DFT results

BaPdNiGa (space group R3m) by rev-vdW-DF2 -> density of states within about 0.4 eV of the Fermi level 0.564 states/eV per atom
Ba4Mg4PbGe3 (space group I4mm) by r²SCAN -> energy of formation -0.63 eV/atom
Sr3Nb4O12 (space group Im-3), Ta substituting for Nb, 1 in 8 by vdW-DF2 -> density of states within about 0.4 eV of the Fermi level 0.211 states/eV per atom
Y8RuIrSe6 (space group Immm) by PBEsol -> energy of formation -1.48 eV/atom
Ga2Al3PSb3As (space group C2) by HSE06 -> energy of formation -0.35 eV/atom
LaZn3Al (space group I4mm) by r²SCAN -> volume 19.7 Å³/atom
Sn (space group P63/mmc) by WC -> density of states within about 0.2 eV of the Fermi level 0.058 states/eV per atom
TiMo2S6 (space group Cm), two-dimensional crystal, 1-layer-thick film by r2SCAN+D3(BJ) -> ionization energy 6.35 eV